First-principles data

rev-vdW-DF2 run on CH3CH2CH2(ads) → CH3CH2CH(ads) + H(ads) on Al3Sc(111) with mixed Al/Sc termination finished: stretched C-H bond length in the TS geometry (bond breaking) = 1.60 Å, modulus of the imaginary harmonic frequency of the transition structure on a rigid slab = 1118 cm-1, net Bader charge on the adsorbate in the activated complex = -1.44 e, ΔE_ZPE‡ for the forward reaction = -0.17 eV